According to r2SCAN meta-GGA, the (110) surface of ErAg2In (space group Fm-3m) (9.7 Å film) has a calculated band gap of 0.00 eV.
At the r2SCAN meta-GGA level, the (11-20) surface of Y3Se2 (space group R-3m) (5.8 Å film) shows a surface energy of 1.02 J/m2.
At the DFT-LDA level, a neutral Bi vacancy defect (VBi) in TiBiSe₂ (space group P-6m2) (36-atom supercell) (remark: doubtful) shows a net spin moment of the cell of 2.938 μB.
According to PET-MAD-S 1.6 (machine-learned potential), Ti₅W (space group Cmmm) has a formation energy of 0.04 eV/atom.
According to HSE06 hybrid DFT, CdZn₃S₂Se₂ (space group Cm) has a calculated smallest direct gap of 2.348 eV and a hole mass (harmonic mean over directions) of 0.380 m_e.
At the GGA-PBEsol level, the (11-20) facet of Ni₂CuIn₂ (space group P3m1) (8.4 Å thin film) shows a density of states within about 0.2 eV of the Fermi level of 0.628 states/eV per atom.
At the HISS level, the (010) facet of LaYO₄ (space group Cm) (4.0 Å thin film) shows an ionization potential of 6.18 eV.
At the GGA-PBEsol level, a neutral Cu vacancy defect (VCu) in Cu₆NbO₈ (space group Fm-3m) (30-atom cell, chemical potentials of the pure elements) shows a formation energy of -0.38 eV.